First-principles data

Task: estimate the r2SCAN meta-GGA result for B at the Rh(111)/TaN(0001) coincidence interface with Ta-terminated WC-type TaN (most favorable segregation site, 1 solute per 1.00 nm², supercell with 16:13 surface cells, rotation angle 13.9°, in-plane strains in TaN of 1.5% and 1.5%) (remark: an idealized interface, with no sites tried inside the TaN).
Answer: shortest B-Rh distance from the solute 2.00 Å, Bader charge of the B solute 0.26 e and Voronoi volume of the B solute 8.6 Å³

Task: estimate the r2SCAN meta-GGA result for B impurity at the Σ5 (210)[001] symmetric tilt grain boundary in face-centered cubic Rh (energetically preferred site, 0.81 nm² of boundary area per solute atom).
Answer: shortest B-Rh distance from the solute 2.05 Å, Bader charge of the B solute 0.25 e and Voronoi volume of the B solute 10.0 Å³

Task: estimate the r2SCAN meta-GGA result for B at the Rh(111)/3C-SiC(111) coincidence interface with Si-terminated SiC (most favorable segregation site, 1 solute per 0.75 nm², supercell with 4:3 surface cells, rotation angle 30°, in-plane strains in SiC of 0.7% and 0.7%) (remark: an idealized interface, with no sites tried inside the SiC).
Answer: shortest B-Rh distance from the solute 2.01 Å, Bader charge of the B solute 0.28 e and Voronoi volume of the B solute 8.6 Å³

Task: estimate the r2SCAN meta-GGA result for interstitial B at the Σ3 (111)[1-10] symmetric tilt grain boundary in CsCl-type RhAl (most stable site, one solute atom per 0.61 nm²).
Answer: shortest B-Rh distance from the solute 1.99 Å, Hirshfeld magnetic moment of the B solute 0.00 μB and Voronoi volume of the B solute 10.2 Å³